WC run on scandium gallium aluminum sulfide ScGa₂AlS₆ (space group R3, rhombohedral) finished: CBM effective mass = 0.37 m0
PBE run on CaMg₂Bi₂ intermetallic (space group P-3m1, trigonal), under biaxial strain of +1% in the (0001) plane, other dimensions fixed finished: CBM effective mass = 0.04 m0
PBE run on InGa3Al2N6 (space group P3m1), -2.4% biaxial strain in the (0001) plane finished: CBM effective mass = 0.21 m0
LDA run on MoSeTe (space group P-6m2, hexagonal) (remark: doubtful) finished: CBM effective mass = 0.48 m0
mBJ run on calcium hafnium titanium oxide Ca₃HfTi₂O₉ (space group P-3m1, trigonal) finished: CBM effective mass = 0.86 m0
PW91 run on lithium hafnium tungsten oxide Li₂HfWO₆ (space group R3, rhombohedral), under uniaxial strain of -4.5% in the [0001] direction, other dimensions fixed (remark: doubtful) finished: CBM effective mass = 1.30 m0
PBE run on BaSi₆N₈ (space group Imm2, orthorhombic), under biaxial strain of +1% in the (100) plane, other dimensions fixed finished: CBM effective mass = 0.97 m0
PBEsol run on YNbO4 (space group Cmmm) finished: CBM effective mass = 0.83 m0
PBE run on Na5LiS6 (space group Amm2), +0.8% biaxial strain in the (010) plane finished: CBM effective mass = 0.35 m0
PBE+D3(BJ) run on In2SeS (space group P-6m2) finished: CBM effective mass = 0.09 m0
PBEsol run on NaLi2F3 (space group P2/m), +1% biaxial strain in the (010) plane finished: CBM effective mass = 0.72 m0
PBE run on ordered Sn₀.₂₅Si₀.₇₅O₂ (space group Immm, orthorhombic), under biaxial strain of -3% in the (001) plane, other dimensions fixed finished: CBM effective mass = 0.38 m0
LDA run on Cd6S2SeTe3 (space group Cm), -1% biaxial strain in the (001) plane finished: CBM effective mass = 0.06 m0
PBE run on WMoSe₂Te₂ (space group Imm2, orthorhombic), under uniaxial strain of +3% in the [001] direction, other dimensions fixed finished: CBM effective mass = 0.59 m0
rev-vdW-DF2 run on ordered GeS₀.₅Se₀.₅ (space group Pmn2₁, orthorhombic), biaxially strained by +2.4% in the (010) plane finished: CBM effective mass = 0.27 m0
PBEsol run on ordered Sc₀.₆In₀.₄N (space group R-3m, rhombohedral), biaxially strained by -2.4% in the (0001) plane finished: CBM effective mass = 0.55 m0